First-principles data

We ran DFT (PBEsol) on B2AsP [P-4m2] (2 + 2 superlattice) and found that its volume is 13 Å³/atom.

We ran PBEsol0 on NaCl-type CaTe (-1.2% isotropic strain within the (001) plane) and found that its theoretical smallest direct gap is 4.123 eV.

We ran PET-OMat-S (machine-learned potential) on Mg<sub>2</sub>TiRh<sub>4</sub>In [P4/mmm] and found that its volume is 15 Å³/atom.

When TaMoSe<sub>2</sub>Te<sub>2</sub> [P3m1] (-0.8% isotropic strain within the (0001) plane) is calculated with r2SCAN+rVV10, the density of states within about 0.2 eV of the Fermi level is 0.467 states/eV per atom, the energy relative to the unstrained cell is 1.851 meV/atom and the mean in-plane stress, positive in tension is -1.503 GPa.